Calculated properties

When Na₂BaCaAs₂ (space group P4/nmm) is calculated with r2SCAN+rVV10, the net magnetization is 0.00 Bohr magnetons per atom.
We ran PBEsol on Si: silicon with 2 B added and 3 Si removed, in charge state −2, structure 4db6c8 and found that its energy referenced to the starting point is -0.38 eV.
When a (311)-oriented C15 ThOs₂ surface is calculated with PBE, the surface formation energy is 2.00 J m⁻².
We ran r2SCAN on Ba₅Pd₃H₂ (space group C2/m) and found that its formation enthalpy is -0.49 eV atom⁻¹.
When a (100)-oriented LiBa₂LuSi₂ surface (space group Pccm) is calculated with r2SCAN+rVV10, the electron work function is 1.89 eV.
When Pb₂BiF₇ (space group I4) (element: F, temperature: 800, vacancies: 4) is calculated with PET-MAD corrected by r2SCAN, by classical dynamics (remark: the mean slope of a curved Arrhenius plot), the activation energy for F diffusion with 4% F vacancies from MD with a DFT-corrected potential is 0.48 eV.
We ran PBE on AlB2-type YB₂ and found that its formation enthalpy is -0.58 eV atom⁻¹.
When SiC: 4H-SiC with 2 C and 1 O added, and 1 Si removed, structure 2cdd54 is calculated with PBEsol, the energy referenced to the starting point is -5.05 eV.
We ran r2SCAN+rVV10 on CaScPd₂ (space group Fm3̄m) and found that its formation enthalpy is -0.71 eV atom⁻¹.
We ran r2SCAN on NpNSe (space group P4/nmm) and found that its net magnetization is 0.00 Bohr magnetons per atom.
When a (101̄)-oriented TaMo₃S₆ surface (space group Pm) is calculated with RPBE, the RPBE adsorption energy of H is 0.29 eV, the RPBE adsorption energy of S is 0.43 eV and the hydrogen adsorption energy minus sulfur adsorption energy calculated with the RPBE functional is -0.14 eV.
When WC-type MoN (space group P6̄m2) is calculated with r2SCAN+rVV10, the density is 9.11 g cm⁻³, the formation energy with respect to competing phases is 129 meV per atom, the cohesion energy is 5.88 eV atom⁻¹ and the DOS at E_F is 0.52 per eV per atom. Experimentally, MoN (hexagonal) has a density of 9.2 g/cm³ (298 K).